Within r²SCAN+rVV10, the etch step (*Ge)(*Si)SiF2 + F2(g) → (*Ge)SiF3 + *SiF (F2 breaking the Si-Si back bond; once the site has reacted with 1 F2; Ge in place of one of the site's Si neighbours) on fluorine-passivated Si(100)-2×1 surface with one fluorine atom on each dimer atom (in-plane cell area of 1.18 nm²) is found to have a zero-point correction to the reaction energy (from the separated reactants to the product) of 0.08 eV.
Within r²SCAN+rVV10, the reaction PH2* → PH* + H* (decomposition of an adsorbed fragment; the group's H moves to a surface Ge atom that is two bonds from its site, and its P atom bonds to a surface Ge atom that is two bonds from its site) at the two atoms of one dimer (Ge-PH2 and Ge-H) on otherwise clean Si(001)-(2×1) with all first-layer atoms being Ge (surface supercell of 2.36 nm²) (remark: a state with two lone dangling bonds may have a lower, spin-polarized form) is found to have a zero-point correction to the reaction energy of -0.01 eV.
The reaction O-SiMe2(NMe2)* + OH → O-SiMe(NMe2)(CH2)* + H2O (hydrogen abstraction by a radical; following O-H* + SiMe2(NMe2)2 → O-SiMe2(NMe2)* + HNMe2; the grafted Si is bonded to one O of the surface) on OH-terminated α-cristobalite SiO₂(101), 4.9 single SiOH/nm² (surface supercell of 1.63 nm²) was studied in r²SCAN+rVV10, where its zero-point correction to the reaction energy (from the separated reactants to the separated products) equals -0.01 eV.
Within r²SCAN+rVV10, the reaction C (second layer) + Si (top layer) → C (top layer) + Si (second layer) (direct exchange between the top two layers; the two bonded atoms swap places directly, with no adatom or vacancy to help) on H-passivated Si(001)-(2×1) with −1.5% biaxial in-plane strain (surface supercell of 2.29 nm²) is found to have a zero-point correction to the reaction energy of 0.08 eV.